Calculations on [La(C2H3O2)2(H2O)5]+ in water (distorted capped square antiprismatic, singlet, ligand bound by 4 carboxyl O; ligand, in any protonation state: acetate) with ωB97M-V/SMD//B3LYP-D4 with no outer waters yield a min. WBI, La–O(ligand carboxyl) of 0.25, a greatest Wiberg BO of any La–O(carboxy) bond of 0.26, a minimum La–water Wiberg bond order of 0.24 and a WBI_max(La–OH₂) of 0.25.